rhombohedral PbZn₄Se₅ (lead zinc selenide) (R3m) was studied in PBE, where its m_e* equals 0.92 m0.
low quartz (SiO₂) (+1.5% biaxial strain in the (11-20) plane) was studied in PBEsol, where its m_e* equals 0.51 m0. Measurements on SiO2 (amorphous) find an electron mass of 0.5 m_e (film, tunnelling effective mass, thermally grown thin oxide, Fowler-Nordheim tunnelling).
Within PBEsol, a two-dimensional (2D) nanosheet of PtHfS₂Se₂ is found to have a m_e* of 0.42 m0.
tetragonal NaCuO (sodium copper oxide) (I4/mmm) (-4.5% biaxial strain in the (100) plane) was studied in PBE, where its m_e* equals 0.59 m0.
orthorhombic SrF₂ (strontium fluoride) (Pnma) was studied in PBE, where its m_e* equals 0.48 m0.
Within LDA, trigonal BiCuAsCl (P3m1) is found to have a m_e* of 0.40 m0.
Within BLYP, Mg2SSe (P3m1) (at 6 GPa) is found to have a m_e* of 0.24 m0.
Within PBE, monoclinic Cs₆ZnSnSe₆ (cesium zinc tin selenide) (Cm) is found to have a m_e* of 0.42 m0.
trigonal ordered In₀.₇₅Ga₀.₂₅S (P3m1) was studied in PBE+D3(BJ), where its m_e* equals 0.15 m0.
trigonal ScTlMo₂O₈ (scandium thallium molybdenum oxide) (P-3m1) was studied in LDA (remark: doubtful), where its m_e* equals 1.28 m0.
Within r²SCAN, Tl6SiGeF14 (Cmmm) (at 1.5 GPa) is found to have a m_e* of 0.49 m0.
Within LDA, cubic NaBr (sodium bromide) (Fm-3m) (on the lattice of AgBr) is found to have a m_e* of 0.28 m0.
Within PBEsol, monoclinic Ga₆P₂As₃Sb (Cm) (remark: doubtful: the gap is so narrow that the bands may be inverted) is found to have a m_e* of 0.04 m0.
Within PBE+SOC, a two-dimensional (2D) nanosheet of InS (indium sulfide) is found to have a m_e* of 0.24 m0.
tetragonal Bi₂LaO₄Cl (P4/mmm) (+1.5% shear strain between [110] and [001]) was studied in r²SCAN, where its m_e* equals 0.30 m0.
cubic CsRbTiCl₆ (cesium rubidium titanium chloride) (F-43m) was studied in r²SCAN, where its m_e* equals 3.37 m0.